| formula | case | functional | remark | Cu 2p3/2 binding energy (referenced to the Fermi level, calibrated to one measured line) [eV] | copper 2p3/2 core-electron binding energy shift (ΔCEBE) from the same level in the substrate [eV] | initial-state Cu 2p3/2 chemical shift referenced to the substrate signal [eV] | final-state (screening) contribution to the Cu 2p3/2 binding energy shift from the substrate line [eV] |
|---|---|---|---|---|---|---|---|
| clean Cu(111) | surface Cu atom (bonded to 9 Cu, and to C of the adsorbate; level with the adsorbate-free surface's top heavy atom; one of 2 alike) beside intact adsorbed 3-hexyne, adsorption density 0.67 nm⁻² | r2SCAN ΔSCF on r2SCAN+rVV10 geometries | its lab check passed, but had no case like this | 932.71 | -0.09 | 0.00 | -0.09 |